formula & system & theory & remark & result \\
\hline
clean iridium (111) surface & reaction OMe* → H2C=O* + H* (ligand's decomposition on a metal; following MeOH → OMe* + H), periodic surface cell, 1.02 nm² & r2SCAN+rVV10 & - & R(C-H) in the transition-state geometry, bond broken 1.68 Å; minimum possible magnitude of the imaginary frequency at the saddle point 415 cm^-1 \\
H-passivated GaP(001) with a 2×2 reconstruction & reaction Ga(C2H5)3(g) + H* → Ga(C2H5)2* + C2H6(g) (exchange with a surface group; the molecule's C atom bonds to the surface group's H atom, and the rest of the molecule stays on the surface) at a surface P atom, one H atom per surface dimer, 1.18 nm² supercell & r2SCAN+rVV10 & - & d(C–H) at the TS (bond formed) 1.52 Å; R(Ga-C) in the transition-state geometry, bond broken 2.17 Å; R(P-H) in the transition-state geometry, bond broken 1.64 Å; minimum possible magnitude of the imaginary frequency at the saddle point 938 cm^-1 \\
clean tantalum (110) surface & reaction NMe2* → MeN=CH2* + H* (ligand's decomposition on a metal; following HNMe2 → NMe2* + H), periodic surface cell, 1.23 nm² & r2SCAN+rVV10 & the saddle may be that of another motion; the starting surface has a lower form & R(C-H) in the transition-state geometry, bond broken 1.15 Å; minimum possible magnitude of the imaginary frequency at the saddle point 56 cm^-1 \\
clean platinum (111) surface & reaction C5H5* → C5H4* + H* (ligand's decomposition on a metal; following CpH → C5H5* + H), periodic surface cell, 1.07 nm² & r2SCAN+rVV10 & its electronic state is in doubt & R(C-H) in the transition-state geometry, bond broken 1.64 Å; minimum possible magnitude of the imaginary frequency at the saddle point 814 cm^-1 \\